First-principles data

| Formula | Case | Method | Remark | Shortest bond length Hf-O [Å] | Longest bond length Hf-O [Å] | Bond length Hf-Cl (to the adsorbate) [Å] |
|---|---|---|---|---|---|---|
| surface-hydroxylated m-HfO₂(1̄11) (2.3 OH_t and 2.3 OH_br per nm²) | surface Hf atom (bonded to 6 O, and to Cl of the adsorbate; 1.8 Å below the adsorbate-free surface's top heavy atom) beside the adsorbed product of the step O-HfCl3* + H2O → O-HfCl2(OH)* + HCl (earlier: HfCl4 binds at O-H and loses Cl as HCl), adsorption density 0.76 nm⁻² | r2SCAN+rVV10 | the product may have lower forms | 2.05 | 2.29 | 2.76 |